Calculated properties

Crystal & System & Theory & Remark & Zn 1s XPS binding energy shift (initial-state approximation) referenced to the mean of all Zn sites in the defect-free film [eV] & Initial-state Zn 1s core-level shift (CLS) from the same atom's binding energy in the pristine structure [eV] \\
\hline
a-Ga-Zn-O (cation ratio Ga:Zn = 1:2) & Zn atom (bonded to 4 O; 2.46 Å from the defect) at interstitial H (charge -1; as a hydroxyl; nearest metals Zn at 2.2 Å, Zn at 2.4 Å, Zn at 2.5 Å, Zn at 2.6 Å and Zn at 2.7 Å) & r²SCAN & not checked against measurements; a learned potential made the glass; metals trap two of the electrons, and in HSE06 such forms are almost never as stable as charge +1; includes a lasting rearrangement of the glass; without the cell's charged background, about 0.2 eV higher per unit of positive charge; with the core hole its sign may differ & -0.15 & -0.13 \\